Computed values

When Ni on the Co site (NiCo) in CoMo₃ (Pm3̄n) (substituted fraction x = 1/8) is calculated with DFT-r2SCAN (remark: doubtful: it includes the strain energy of another functional's geometry), the substitution energy is -0.1 eV.
When Pt3Pd2Cu (P-3m1) is calculated with DFT-r2SCAN, the density of states within about 0.2 eV of the Fermi level is 1.453 states/eV per atom.
We ran DFT-HSE06 on Cu on the Pt site (Cu_Pt) (site 2 of 2) in D022 Pt₃V (substituted fraction x = 1/24) and found that its substitution energy is 0.4 eV.
We ran r2SCAN+D3(BJ) on Pt₂BaP (Fddd) and found that its volume is 26 Å³ per atom.